Simulation summary

r2SCAN+rVV10 gives GeSb$_{2}$Te$_{4}$(0001)/YOF(0001) an ideal work of separation of 0.24 J m-2, a minimum atom–atom distance between film and substrate of 3.20 Å and an interfacial dipole energy of -0.09 eV.
HSE06+SOC predicts that GaSb/In$_{0.375}$Al$_{0.625}$As$_{0.4375}$Sb$_{0.5625}$ (substrate: InAs(001)) has an E$_{c}$(second layer) - E$_{c}$(first layer) of 0.102 eV, an E$_{v}$(first layer) - E$_{v}$(second layer) of 0.523 eV, a computed E$_{g}$(first layer) of 0.610 eV and a computed E$_{g}$(second layer) of 1.235 eV.
r2SCAN+rVV10 with HSE06 band edges gives RuAl$_{2}$(001) grown on Li$_{2}$Se(110) an E$_{v}$(film) - E$_{v}$(substrate) of 2.65 eV and an E$_{c}$(film) - E$_{c}$(substrate) of -0.44 eV.
HSE06+SOC predicts that In$_{0.0625}$Al$_{0.375}$Ga$_{0.5625}$N/Al$_{0.6875}$Ga$_{0.3125}$N (substrate: GaN(0001)) has an E$_{c}$(second layer) - E$_{c}$(first layer) of 0.574 eV, a computed E$_{g}$(first layer) of 3.664 eV and a computed E$_{g}$(second layer) of 4.447 eV.
r2SCAN+rVV10 gives HoHg(111)/LaPd$_{3}$(111) an ideal work of separation of 2.30 J m-2, a minimum atom–atom distance between film and substrate of 2.68 Å and a junction contact potential of -0.93 eV.
r²SCAN gives ScSi/Si(110), with Sb segregated at the interface an interfacial energy γ of 1.03 J m-2.
r2SCAN+rVV10 gives Hf$_{2}$S(0001)/LiF(100) (remark: this method failed a lab check: work of separation) an ideal work of separation of 0.44 J m-2.
r2SCAN+rVV10 gives Ni(111) bonded to Sr-terminated SrMoO$_{3}$(001) (remark: this method failed its lab check) an ideal work of separation of 1.36 J m-2, a min(W$_{sep}$, 2γ_metal) of 1.36 J m-2 and a θ$_{c}$ of 117 deg.
r2SCAN+rVV10 with HSE06 band edges predicts that HfS$_{3}$(001) grown on Mg$_{3}$P$_{2}$(110) has an E$_{v}$(film) - E$_{v}$(substrate) of -0.05 eV and an E$_{c}$(film) - E$_{c}$(substrate) of -0.34 eV.
r2SCAN+rVV10 gives Nb$_{4}$N$_{5}$(001)/Cu(100) an ideal work of separation of 1.88 J m-2, a minimum atom–atom distance between film and substrate of 2.00 Å and a junction contact potential of -1.51 eV.
r²SCAN gives ZrMo$_{2}$/ZnO(0001) an interfacial energy γ of -3.77 J m-2.
r2SCAN+rVV10 predicts that a bilayer of HfTe$_{2}$ has a normal stiffness of 52.5 GPa/nm, a shear stiffness of 19.5 GPa/nm and an interlayer gap between outermost atomic planes of 3.288 Å.